Computed values

CCSD(T)//PBE0-D3(BJ) predicts that the gas-phase reaction SiH3(NSi2H6) + HF → SiH3F + disilazane (NSi2H6: disilylamido) (remark: not checked against measurements) has an enthalpy of reaction at 298 K of -64.3 kJ mol⁻¹.

PBE0-D3(BJ)/SMD//B3LYP-D4 predicts that silicon–nitrogen bond rupture by H2O in a cluster model of polysilazane or hydrogen-rich nitride, SiH₂(NH₂)-NHSiH₃, with assistance from H₃PO₄(aq) (associative attack at 1 molar etchant, with 3 more water molecules included explicitly) (remark: this method missed its lab check; probably overstates the barrier, as another protonated group would leave first; ωB97M-V's Si-N barriers are far below those from measured etch rates) has a ΔG‡(25 °C, largest rise from reactants or any earlier minimum) of 34.7 kJ mol⁻¹ and a common logarithm of the transition-state theory (TST) rate per bond per second in 1 molar etchant at 25 °C of 6.7.

harmonic transition-state theory on rev-vdW-DF2 gives the surface step C₂H₄(ads) → CH₂CH(ads) + H(ads) on CsCl-structured RuSi(110) with mixed Ru/Si termination (remark: this method missed its lab check on barriers) a log10(k1/s⁻¹), forward step, T = 200 °C of 4.5, a log10(k1/s⁻¹), forward step, T = 300 °C of 5.9, a log10(k1/s⁻¹), forward step, T = 400 °C of 6.9, a log10 of the reverse rate coefficient in s⁻¹ per surface site at 300 °C, for unit coverages of the reacting species of 7.6 and a log10 γ at 300 °C, γ = reaction probability per gas-surface collision of -2.5.

RPBE//rev-vdW-DF2 predicts that SiHN(CH₃)₂* → SiN(CH₃)₂* + H* on Mo(321) has a forward activation barrier from the adsorbed reactant of 0.05 eV.

PBE0-D3(BJ) on r2SCAN+rVV10 geometries gives the reaction Si-OH + H2O → Si-OH + H2O of one molecule with one Si-OH bond in a-SiO₂ with OH:Si = 1:6 (Si₃₆O₇₅H₆ cell) (local geometry of one 1.62 Å bond selected for an energetically low transition state: target Si linked to 4 O, outgoing O to 1 H and 1 Si at 114° relative to the reacting bond) (remark: not checked against measurements; the glass is a bond-switching model) a pre-reactive complex energy relative to the separated reactants (free molecule and empty glass) of -0.76 eV.

DFT-r2SCAN gives a Ga atom (bonded to 4 O; 3.78 Å from the defect) at an O vacancy (charge +2; the missing O was bonded to 1 In and 2 Ga; nearest metals Ga at 2.2 Å, In at 2.6 Å, Ga at 3.0 Å, Zn at 3.4 Å and In at 3.5 Å) in In-Ga-Zn oxide (amorphous, 1:3:2 metal atomic ratio) (remark: such values missed their lab check; a learned potential made the glass; includes a lasting rearrangement of the glass) a quadrupole interaction constant C_Q of the ⁷¹Ga nucleus of -7.2 MHz and a ηQ of 0.61.

LAK on r2SCAN geometries gives a Ga atom (bonded to 4 O; 3.24 Å from the defect) at interstitial H (charge -1; as H on metal; nearest metals Ga at 1.6 Å, Ga at 2.3 Å, In at 2.5 Å, Ga at 3.0 Å and Ga at 3.2 Å) in a-InGaZnO₄ obtained at a quenching rate of 270 K ps⁻¹ (remark: such values missed their lab check; a learned potential made the glass; usually not the lowest form at this charge) a quadrupole interaction constant C_Q of the ⁷¹Ga nucleus of -15.8 MHz.

DFT-HSE06 gives an O vacancy with added 2 F near the interface of amorphous SiO2 on amorphous InGaZnO4 (3.3 Å into the amorphous InGaZnO4 from interface 1) (remark: one site in one model; includes a wider rearrangement of the stack; a lower structure may be missing; not checked against measurements) an E_bind (>0 if bound) with respect to 2 separate F_i at 5.1 Å inside a-InGaZnO₄, EF at the a-InGaZnO₄ valence-band maximum of -4.12 eV, an interstitial-F binding energy (positive if bound) relative to 2 separate F_i 5.1 Å into amorphous InGaZnO₄, Fermi energy at the a-InGaZnO₄ gap center of 1.13 eV and a binding energy relative to 2 separated F interstitials 5.1 Å deep in amorphous InGaZnO₄ (positive for binding), with the Fermi level at the a-InGaZnO₄ CBM of 1.94 eV.

r2SCAN-D4//ωB97X-D3(BJ) gives the gas-phase dissociative electron attachment e⁻ + BH(NHMe)2 → BH(NHMe)⁻ + NHMe (remark: not checked against measurements) a thermodynamic threshold energy at 0 K of 5.09 eV.

PBEsol ΔSCF on r2SCAN+rVV10 geometries gives a Ga atom (in CH3Ga; bonded to C, and to 2 Ru of the surface) of reacted GaMe3 (split into CH3Ga (on Ru), CH3 (on Ru) and CH3 (on Al and Ru)) on bare (110) face of RuAl (adsorbate coverage of 1.00 per nm²) (remark: its lab check passed, but had no case like this; its calibration, in a metal, may not carry over; other products may be lower) a Ga 2p3/2 BE (vs. EF, one-point calibration to experiment) of 1116.15 eV.

DFT-r2SCAN gives an O atom (neighbours Zn at 1.83 Å (which has 3 O), Zn at 2.00 Å (4 O), Zn at 2.01 Å (4 O), Zn at 2.18 Å (4 O); 2.49 Å from the defect) at an O vacancy (charge +1; the missing O was bonded to 4 Zn; nearest metals Zn at 2.0 Å, Zn at 2.0 Å, Zn at 2.1 Å, Zn at 2.2 Å and Zn at 2.8 Å) in amorphous Ga-Zn-O with Ga:Zn = 1:5 (remark: not checked against measurements; a learned potential made the glass; it may ionize in a larger cell; this form is never the stable one in HSE06) a Fermi contact coupling A_iso of ¹⁷O of -47.1 MHz, a ¹⁷O hyperfine principal value (smallest in magnitude) of -41.7 MHz, an intermediate-magnitude ¹⁷O A-tensor principal component of -41.8 MHz and an oxygen-17 principal hyperfine parameter A of largest magnitude of -57.7 MHz.

DFT-HSE06 predicts that an N dangling bond (backed by three Ga) near the interface of SiO2 on the polar faces of GaN (0.8 Å into the GaN from interface 2, the N face, (000-1), of GaN against SiO2, total charge 0, reaction: N• + H2 → N-H + H) (remark: one path at one site in one model; the reactants have a lower arrangement; not checked against measurements) has an activation energy of the forward reaction of 0.05 eV and an energy change of the reaction (products minus reactants) of -0.71 eV.

r2SCAN with spin–orbit coupling predicts that monoclinic Zr₇As₄ in C2/m, No. 12 (structure optimized with r2SCAN, axes chosen so that a > c > b) has a mean Fermi velocity vF of 2.48 ×10⁵ m/s.

LAK on r2SCAN geometries predicts that an In atom (bonded to 6 O at 2.07 to 2.38 Å) in amorphous In-Ga-O with In:Ga = 3:1 (quenched sample no. 2, free of defects) (remark: such values missed their lab check, which had only other elements; a learned potential made the glass) has a ¹¹⁵In quadrupolar coupling constant C_Q of 112 MHz.

r2SCAN ΔSCF on r2SCAN+rVV10 geometries gives a Hf atom (in C6H18HfN3O3; bonded to 3 N and O, and to 2 O of the surface) of the adsorbed product of the step O-Hf(NMe2)3* + O3 → O-Hf(NMe2)2(NMeCH2-OOOH)* (earlier: Hf(NMe2)4 binds at O-H and loses NMe2 as HNMe2) on monoclinic HfO₂(-111) hydroxylated to 2.3 bridged and 2.3 terminal OH groups/nm² (adsorbate coverage of 0.76 per nm²) (remark: its lab check passed, but had no case like this; its calibration, in a metal, may not carry over; the product may have lower forms; less sure for a transition metal in a compound) a Hf 4f7/2 core-electron binding energy (CEBE) from the adsorbate-free substrate's vacuum level on a scale anchored to one measured line of 20.61 eV.

DFT-r2SCAN predicts that an O atom (bonded to 3 Ga; 3.59 Å from the defect) at interstitial H (charge -1; as H on metal; nearest metals Ga at 1.6 Å, Ga at 2.2 Å, Ga at 3.2 Å, Ga at 3.3 Å and In at 3.4 Å) in In-Ga-Zn oxide (amorphous, 1:4:1 metal atomic ratio) (remark: such values missed their lab check; a learned potential made the glass; usually not the lowest form at this charge; includes a lasting rearrangement of the glass) has a ¹⁷O quadrupolar coupling constant C_Q of 4.32 MHz and a ηQ of 0.15.

HSE06 ΔSCF on r2SCAN geometries gives substitutional aluminum on the zinc site paired with substitutional magnesium on the zinc site (AlZn–MgZn) in ZnO (charge +1, atom: Mg with 4 O at 1.95 to 2.01 Å, part of the defect) (remark: such values missed their lab check, which had only other elements; the frozen core may make Mg's shifts 10 to 20% too large) a Mg 2p core-level shift with respect to Mg_Zn in the 0 charge state of 0.63 eV.

rev-vdW-DF2 gives interstitial O in the subsurface of Si-terminated NbSi₂(10-12) (O coverage 4.9 atoms/nm² (5 per cell), most weakly bound atom at its most stable subsurface site within 2.15 Å of the surface, the rest staying adsorbed) (remark: this method missed its lab check on pure metals) an energy with respect to surface-adsorbed O of 1.55 eV.

r2SCAN+rVV10 gives perovskite CaHfO3 ((110) film at 0% biaxial strain, space group P-1) (remark: not checked against measurements) a strain energy with respect to the stress-free structure of 9.7 meV per formula unit and a mean biaxial stress (negative if compressive) of -0.3 GPa.

rev-vdW-DF2//r2SCAN+rVV10 predicts that InCl₃ adsorbed on a β-Si₃N₄(0001) surface terminated with 6.0 NH₂ nm⁻² and 6.0 NH nm⁻² (molecular adsorbate, areal density 0.67 nm⁻²) (remark: not checked against measurements; counts from the monomer, though the vapour can be largely dimers) has an electronic adsorption energy ΔE_ads, exothermic negative of -1.79 eV.

r2SCAN+rVV10 gives polar orthorhombic (Pca21) ZrO2 with Ca on 3.12% of the cation sites and compensating vacancies on 1.56% of the O sites (clamped to the polar phase's (111) plane at +3% biaxial strain, in its own lowest orientation, one quasi-random Zr31CaO63 cell) an effective CN of Ca of 5.9, a mean bond distance of Ca to its bonded neighbours of 2.325 angstrom, an effective CN of Zr of 6.4, a mean bond distance of Zr to its bonded neighbours of 2.149 angstrom, an effective CN of O of 3.3 and a mean bond distance of O to its bonded neighbours of 2.153 angstrom.

rev-vdW-DF2 gives Pt(111) with subsurface interstitial F (2.1 F/nm², most stable site at depth ≤ 2.15 Å) (remark: metastable, as a structure with a displaced host atom lies lower) a F vibrational frequency (lowest of three modes, frozen lattice) of 204 cm^-1, a vibrational wavenumber of F in the frozen host (intermediate mode of three) of 211 cm^-1 and a frozen-host frequency of the hardest of the three vibrational modes of the fluorine atom of 364 cm^-1.

r2SCAN-D4//ωB97X-D3(BJ) gives cleavage of the TiClI–Cl bond in gas-phase TiCl₂I (remark: not checked against measurements) a bond strength (BDE, 0 K) of 4.64 eV.

DFT-HSE06 gives a dangling bond of Si3≡C• type near the SiO₂ interface with both polar faces of 4H-SiC (model 4) (0.8 Å into the 4H-SiC from interface 2, the C face, (000-1), of 4H-SiC against SiO2, total charge 0, reaction: C• + H2 → C-H + H) (remark: one path at one site in one model; the products have a lower arrangement; this method missed its lab check) an EFS − E(DB⁰) − E(H₂, gas) of 0.60 eV.

rev-vdW-DF2 predicts that the reaction Co(acac)* → Co* + acac* on Co/Si-terminated CoSi(100) (acac: acetylacetonate) (remark: the saddle has no imaginary mode on a rigid slab; the barrier may be too low, as DFT didn't follow the whole path; a much lower path may exist) has a Co-O bond length in the transition state (breaking bond) of 2.38 angstrom, a total net Bader charge of the adsorbed species in the TS geometry of -0.54 e and a ZPE difference between transition state and initial state of 0.00 eV.

DD-PBE0 on HSE06 geometries predicts that substitutional arsenic on the oxygen site (AsO) in monoclinic ZrO₂ in P2₁/c, No. 14 (charge +2, spin 1/2, on the O site with 3 Zr at a mean 2.09 Å, about C1 symmetry, nucleus: Zr with 6 O at 2.05 to 2.21 Å and 1 As at 2.58 Å, 2.58 Å from the atom with the most spin) (remark: this charge is never the stable one; the sign means little, as η is near 1) has a quadrupolar coupling constant of ⁹¹Zr of 40.3 MHz.

r2SCAN + dilute-defect thermodynamics gives Al vacancy in Ni2Al3 in P-3m1 (the 2d Al site) (remark: not checked against measurements) an effective E_f of the defect in stoichiometric material at low T of 3.00 eV.

transition-state theory on r2SCAN+rVV10 gives the reaction [CH2O]* + Ru(EtCp)2 → EtCp* + [CH2O]Ru(EtCp)* (Ru(EtCp)2 = bis(ethylcyclopentadienyl)ruthenium) at a full inhibitor layer of trimethoxy(propyl)silane (bound by Si(nPr)(OMe)3 → SiC5H13O2* + CH2O* + ½ H2; 2.0 per nm²) on bare W(110) (1.48 nm² cell, gas at 10 Pa) (remark: not checked against measurements; from a constrained structure, not a true saddle; with estimated vibrations) a lg(A/s⁻¹) for the forward reaction of the adsorbed reactant, T = 250 °C of 12.6 and a base-10 logarithm of the unimolecular rate constant from the adsorbed state in s⁻¹ at 250 °C of -40.0.

DFT-r2SCAN gives an In atom (bonded to 5 O; 2.36 Å from the defect) at an O vacancy (charge 0; the missing O was bonded to 4 In; nearest metals In at 1.9 Å, In at 2.1 Å, In at 2.2 Å, In at 2.4 Å and Zn at 3.5 Å) in amorphous In-Zn-O with In:Zn = 1:1 (remark: such values missed their lab check, which had only other elements; a learned potential made the glass; it may ionize in a larger cell) a ¹¹⁵In quadrupolar coupling constant C_Q of 159 MHz and a ηQ of 0.50.

RPBE-D3//r2SCAN+rVV10 predicts that AlCl₃ adsorbed at the hydroxylated (111) facet of bixbyite-structured Y₂O₃ bearing 3.1 bridging OH groups per nm² (molecular adsorbate, areal density 0.52 nm⁻²) (remark: not checked against measurements) has an Ead referenced to 0.5 Al₂Cl₆ of -3.00 eV.

ωB97X-D3(BJ) predicts that gaseous Ca(OH)2⁺ (doublet, cation of: dihydroxocalcium) has a centre-to-ligand Ca–O distance of 2.053 angstrom and a bond angle ∠(O–Ca–O) of 66 degrees.

RPBE//rev-vdW-DF2 predicts that CFO adsorbed on Ir(111) (remark: the same calculation in rev-vdW-DF2 missed its lab check) has an E_f (vs. H₂O(g), CH₄(g), HF(g), H₂(g)) of 2.23 eV.